Crystal	Symmetry	Functional	Reflectance (450 nm) [%]	Reflectance (550 nm) [%]	Reflectance (633 nm) [%]	Reflectance (650 nm) [%]
Pt7CaSr2B2	R-3m	r2SCAN meta-GGA	48	55	62	63